Formula, Symmetry, Case, Method, Result, experimental value
Cr2Mn3Al, P4/mmm, +1.5% biaxial strain in the (001) plane, HSE06, mean density of states in a window of roughly ±0.2 eV centred on E_F 0.198 states/eV per atom; strain energy 9.215 meV/atom; mean in-plane stress (negative in compression) 8.727 GPa, -
Ca3BBiO3, P63/mmc, -, RS-DDH, calculated minimum vertical band gap 2.896 eV, -
B-tantala, C2/c, -1% biaxial strain in the (001) plane, r2SCAN, calculated bandgap 3.7 eV, unstrained Ta2O5 (phase not stated): band gap = 4.0 eV (approximate)
copper thiophosphate, P-43m, -, r2SCAN-L, mean density of states in a window of roughly ±0.2 eV centred on E_F 0.122 states/eV per atom, -
Sr2Ni4SiGe3, Amm2, -, PBEsol, formation energy from the elements -0.6 eV/atom, -
In4Al3Sb6As, R3m, -, PET-OMAD-S (machine-learned potential), elastic stiffness constant C44 20.35 GPa; VRH Poisson's ratio 0.293; H_V (empirical estimate) 3.367 GPa; longitudinal sound velocity v_l (polycrystalline) 3.864 km s⁻¹; transverse sound velocity v_t of the polycrystalline aggregate 2.089 km s⁻¹; elastic Debye temperature θ_D 220.4 K, -
ZrTiPd, P4/nmm, -, HSE03, calculated bandgap 0.0 eV, -
W2TiC3, I4/mmm, -, PBEsol, volume per atom 10 Å³/atom, -